Within a collision-limit estimate on PBE0-D3(BJ), the gas-phase reaction Sn(Me-amd)2 → Sn(Me-amd) + Me-amd (Me-amd: N,N'-dimethylacetamidinato) (remark: not checked against measurements) is found to have a log10 of an upper bound on the high-pressure rate constant in s⁻¹ (200 °C) of -11.9, a log10 of an upper bound on the high-pressure rate constant in s⁻¹ (300 °C) of -6.3 and a log10 of an upper bound on the high-pressure rate constant in s⁻¹ (400 °C) of -2.3.
aluminum-doped monoclinic HfO2 (P21/c) with a dopant cation fraction of 12.5%, compensating oxygen vacancies at a site fraction of 3.12% and the dopants filling neighboring cation planes one by one along the polar phase's c direction (supercell of Hf28Al4O62, σij = 0 for all components) was studied in r2SCAN+rVV10, where its mean static permittivity (at fixed strain) equals 17.0, its lowest principal static permittivity (at fixed strain) equals 14.4, its middle principal static permittivity (at fixed strain) equals 17.0 and its highest principal static permittivity (at fixed strain) equals 19.6.